Calculated properties

[rVV10] S5 Se1 V3 [P3m1, no. 156], on the lattice of Mo3S5Se: density of states within about 0.2 eV of the Fermi level = 0.432 states/eV per atom, spin polarisation near the Fermi level = -64.25 %, largest spin moment on one atom = 0.830 μB
[r2SCAN+rVV10] AgCd2GaO4 [I-42m]: density of states within about 0.2 eV of the Fermi level = 0.189 states/eV per atom
[r2SCAN+rVV10] CuAg₂SnTe₄ (copper silver tin telluride) [I4̄2m, no. 121]: density of states within about 0.2 eV of the Fermi level = 0.457 states/eV per atom
[WC] Ta₃CrRu₄ intermetallic [Im3̄m, no. 229], on the lattice of V3CrRu4: density of states within about 0.2 eV of the Fermi level = 0.661 states/eV per atom, spin polarisation near the Fermi level = 31.40 %, largest spin moment on one atom = 2.632 μB
[SCAN+rVV10] Pd3SeS5 [R3]: density of states within about 0.2 eV of the Fermi level = 0.244 states/eV per atom
[PBEsol] MgHf₂In intermetallic [Fm3̄m, no. 225]: density of states within about 0.2 eV of the Fermi level = 0.866 states/eV per atom, mean Fermi velocity = 3.271 10⁵ m/s, elastic constant C11 = 87.67 GPa, elastic constant C12 = 102.8 GPa, elastic constant C44 = 75.49 GPa
[HSE06] PdNiAgIn₂ intermetallic [P3m1, no. 156]: density of states within about 0.2 eV of the Fermi level = 0.419 states/eV per atom
[HSE12s] C1 Si5 [P3m1, no. 156]: density of states within about 0.2 eV of the Fermi level = 0.017 states/eV per atom
[HSE06] hcp Au [P6₃/mmc, no. 194], started as hcp: density of states within about 0.2 eV of the Fermi level = 0.254 states/eV per atom, mean Fermi velocity = 14.88 10⁵ m/s
[LDA] Y2Sc6N [Fm-3m]: density of states within about 0.2 eV of the Fermi level = 1.632 states/eV per atom
[LDA] orthorhombic PtSi [Pnma, no. 62], +3% biaxial strain in the (100) plane, other dimensions held: density of states within about 0.2 eV of the Fermi level = 0.254 states/eV per atom, energy relative to the unstrained cell = 34.73 meV/atom, mean in-plane stress, positive in tension = 11.38 GPa
[LDA] Mn₂OsSi (manganese osmium silicide) [Pmmm, no. 47], +2.4% biaxial strain in the (100) plane (remark: doubtful): density of states within about 0.2 eV of the Fermi level = 0.670 states/eV per atom, mean Fermi velocity = 2.350 10⁵ m/s, spin polarisation near the Fermi level = 68.84 %, largest spin moment on one atom = 2.485 μB
[BEEF-vdW] YVIr₂Al intermetallic [I4̄m2, no. 119]: density of states within about 0.2 eV of the Fermi level = 1.156 states/eV per atom
[optB88-vdW+U] infinite-layer CaCuO₂: density of states within about 0.2 eV of the Fermi level = 0.173 states/eV per atom, mean Fermi velocity = 6.851 10⁵ m/s
[vdW-DF3-opt2] HfTiMoNi intermetallic [P4mm, no. 99], on the lattice of HfTiMoPd: density of states within about 0.2 eV of the Fermi level = 0.891 states/eV per atom, mean Fermi velocity = 3.160 10⁵ m/s
[LDA] NiAlP [F-43m]: density of states within about 0.2 eV of the Fermi level = 0.179 states/eV per atom, mean Fermi velocity = 4.863 10⁵ m/s, shear modulus (Hill average) = 52.42 GPa, Young's modulus (Hill average) = 141.7 GPa, elastic constant C11 = 197.2 GPa, elastic constant C12 = 140.3 GPa
[r2SCAN+SOC] NbCu₂ intermetallic [I4/mmm, no. 139]: density of states within about 0.2 eV of the Fermi level = 0.765 states/eV per atom
[HSEsol] TiMo₃N₄ (titanium molybdenum nitride) [P6̄m2, no. 187]: density of states within about 0.2 eV of the Fermi level = 0.317 states/eV per atom
[WC] PdZn₂ intermetallic [Fm3̄m, no. 225]: density of states within about 0.2 eV of the Fermi level = 0.312 states/eV per atom, mean Fermi velocity = 10.86 10⁵ m/s
[r2SCAN+SOC] C1 N1 Ti1 W1 [I4₁md, no. 109]: density of states within about 0.2 eV of the Fermi level = 0.484 states/eV per atom
[PBEsol] SrZn2SiAs [I4mm]: density of states within about 0.2 eV of the Fermi level = 0.360 states/eV per atom, Drude plasma energy (mean over directions) = 4.813 eV, Drude plasma energy (in the basal plane) = 3.614 eV, Drude plasma energy (along c) = 6.586 eV, resistivity times mean free path, ρλ (mean over directions) = 15.76 10⁻¹⁶ Ω m², resistivity times mean free path, ρλ (in the basal plane) = 25.03 10⁻¹⁶ Ω m²
[vdW-DF-cx] V2WRh [P4/mmm], on the lattice of Ti2WRh: density of states within about 0.2 eV of the Fermi level = 1.180 states/eV per atom, mean Fermi velocity = 2.224 10⁵ m/s
[r2SCAN+SOC] FeB-type HfSi, at 7.5 GPa: density of states within about 0.2 eV of the Fermi level = 0.180 states/eV per atom
[WC] Ta₂NbSi (tantalum niobium silicide) [Ama2, no. 40], +1% biaxial strain in the (010) plane: density of states within about 0.2 eV of the Fermi level = 1.104 states/eV per atom, energy relative to the unstrained cell = 2.834 meV/atom, mean in-plane stress, positive in tension = 3.018 GPa